crystal	space group	case	theory	remark	result
Sc4FeIr	P4/mmm	-	WC	-	average DOS within approximately ±0.2 eV of the Fermi level 0.683 states/eV per atom
TiCu3Al	Cmcm	-	HSE06	-	average DOS within approximately ±0.2 eV of the Fermi level 0.325 states/eV per atom
MoMnNi2	I4/mmm	-	OFR2	doubtful	average DOS within approximately ±0.2 eV of the Fermi level 0.757 states/eV per atom; average Fermi velocity 3.132 10⁵ m/s; spin polarisation of the electronic states near the Fermi level -20.49 %; largest on-site spin moment 2.545 Bohr magnetons
Ta3VC4	Pm-3m	+1.6% uniaxial strain along [001], other dimensions held	LDA	-	average DOS within approximately ±0.2 eV of the Fermi level 0.461 states/eV per atom